Calculated properties

MgZnS2 (space group Pna21) by r²SCAN => average electron effective mass 0.26 m_e